Computed values

We ran SG4 on LiInSeTe (space group R3m) and found that its heat of formation is -0.63 eV/atom.
We ran HSE06 on In3BP3As (space group Cm) and found that its computed smallest valence-to-conduction band gap at the same k-point is 0.710 eV.
When PbSn (space group R-3m) (-2% strain applied along the [1-100] axis) is calculated with SOGGA, the density of states within about 0.2 eV of the Fermi energy is 0.192 states/eV per atom.
We ran HISS on Ti3InAl2 (space group P4/mmm) and found that its computed bandgap is 0.00 eV.
When Ga2Al2AsN3 (space group P3m1) is calculated with HSE06, the computed bandgap is 0.00 eV.
When MnCo2Ge (space group Fm-3m) (-3% (001) biaxial strain) is calculated with PET-OMat-S (machine-learned potential), the strain energy is 14.69 meV per atom and the half-trace of the in-plane stress tensor (compression negative) is -6.215 GPa.
We ran PET-OMat-S (machine-learned potential) on CdInPTe (space group R3m) and found that its heat of formation is -0.28 eV/atom.
We ran LDA on B2NAs (space group I-42d) (lattice fixed to that of B2NP) and found that its computed bandgap is 2.24 eV.
When InGaMgO4 (space group R3m) is calculated with PET-MAD-S 1.6 (machine-learned potential), the V/N is 11.6 Å^3/atom.
We ran PBEsol+D3(BJ) on Sr2AuO2I (space group R-3m) (remark: doubtful) and found that its harmonic average of the effective mass of holes over crystal directions is 6.178 m_0.
When GaAl4N2P3 (space group I-4m2) (-3.6% (001) biaxial strain) is calculated with GGA-PBEsol, the computed bandgap is 0.00 eV.
When TaNb5Co2 (space group I4/mmm) is calculated with LDA (VWN), the density of states within about 0.2 eV of the Fermi energy is 1.117 states/eV per atom.